{"compound": "(CH₃)₃CNH₂ on the (111) surface of copper", "method": "r2SCAN+rVV10//rev-vdW-DF2", "remark": "the same calculation in rev-vdW-DF2 missed its lab check", "E_ads (negative if bound) [eV]": -1.12, "energy of formation from CH₄(g), NH₃(g) and H₂(g) [eV]": 1.81}
{"compound": "SiO₂ (amorphous, surface OH: 4.1 nm⁻²)", "system": "band of the bend of OH bonded to Si (mixed with the Si-O stretch of OH bonded to Si; the 3rd highest in wavenumber of 3 such; 2 modes per cell) at the reacting site before the step O-H* + SiH3(NiPr2) → O-SiH3* + HNiPr2, lateral cell size 1.5 nm²", "method": "r2SCAN+rVV10", "remark": "one small patch, and a learned potential made the glass; less sure, as it couples to atoms that were held", "proportion of the band due to the named motion [%]": 62}
{"compound": "a-In–Ga–Zn–O with cation ratio In:Ga:Zn = 2:2:1", "system": "O atom (of a hydroxyl; neighbours In at 2.15 Å (which has 5 O), In at 2.22 Å (7 O); H at 0.980 Å; 0.98 Å from the defect) at interstitial H (charge -1; as a hydroxyl; nearest metals Zn at 2.4 Å, In at 2.7 Å, In at 2.8 Å, Ga at 2.9 Å and In at 3.1 Å)", "method": "HSE06 on r2SCAN geometries", "remark": "such values missed their lab check; a learned potential made the glass; metals trap two of the electrons, and in HSE06 such forms are almost never as stable as charge +1; the sign means little, as η is near 1", "NQCC C_Q for ¹⁷O [MHz]": -5.22, "asymmetry ηQ of the quadrupole coupling tensor": 0.93}
{"compound": "an adlayer of Cp on Mo(321)", "system": "1.67 nm² cell", "method": "rev-vdW-DF2", "work function at a coverage of 0.6 per nm² [eV]": 4.13, "Bader net charge per adsorbed species (mean) at 0.6/nm² [e]": -0.50, "work function at a coverage of 1.2 per nm² [eV]": 3.86, "Bader net charge per adsorbed species (mean) at 1.2/nm² [e]": -0.77, "work function at a coverage of 1.8 per nm² [eV]": 3.62, "Bader net charge per adsorbed species (mean) at 1.8/nm² [e]": -0.88}